Computed values

Q: What does r2SCAN give for tetragonal Fe7Rh2Ga (No. 123)?
A: The density is 8.91 g/cm³, the energy above competing phases is -4 meV/atom, the cohesive energy is 4.86 eV/atom and the states at Fermi level is 0.45 per eV per atom.